Crystal  Space group  Case  Theory  dNN(Cu) at the dislocation core, q = 0 [Å]  Loewdin partial charge of the copper atom at the dislocation core, for overall defect charge 0 [e]  Hirshfeld magnetic moment of Cu at the dislocation core in charge state 0 [Bohr magnetons]  Distance of the lowest-energy site from the dislocation core centre, charge state 0 [Å]  Percentage excess in Voronoi volume, in the pristine core, at its preferred site in charge state 0 [%]
SiC  P63mc  Cu on Si's site at the C core of the basal 90° Shockley partial, 4H polytype, Burgers vector 1/3⟨1-100⟩, line along ⟨11-20⟩, glide plane (0001), core structure: glide set, with the single-period reconstruction, one defect per 12.3 Å of line  r2SCAN  1.93  1.01  0.06  2.1  2.1